Calculated properties

Calculations on the cleavage of the Si–Si bond in the Si cluster model Si(OH)3-SiH3 by HF in water (explicit solvation by 4 further H2O, 1 mol dm⁻³ etchant, by an associative mechanism) with ωB97M-V/SMD//B3LYP-D4 (remark: this method missed its lab check) yield a ΔG_PC relative to isolated reactants (T = 25 °C) of -117.3 kJ mol⁻¹.
With ωB97M-V/SMD//B3LYP-D4, we obtain for the aqueous cleavage of the Si-Sn bond of SiF3-SnH3 (a cluster model of SiGeSn) by F⁻ (3 further explicit waters, etchant at 1 mol/L, associative path) (remark: this method missed its lab check) a ΔG_PC relative to isolated reactants (T = 25 °C) of -113.4 kJ mol⁻¹.
Calculations on neutral Si–N bond hydrolysis in Si(NH2)3–NHBH2 (SiBN cluster model) in water (+3 explicit H2O, pure H2O, associative) with ωB97M-V/SMD//B3LYP-D4 (remark: this method missed its lab check) yield a ΔG_PC relative to isolated reactants (T = 25 °C) of -64.4 kJ mol⁻¹.
With ωB97M-V/C-PCM//B3LYP-D4, we obtain for the Si–N bond-breaking reaction between H3PO4 and Si(NH2)3-NHSi(NH2)3 (silicon nitride in the cluster approximation) under aqueous conditions (explicit solvation by 3 further H2O, 1 mol dm⁻³ etchant, by an associative mechanism) (remark: this method missed its lab check) a ΔG_PC relative to isolated reactants (T = 25 °C) of -85.4 kJ mol⁻¹.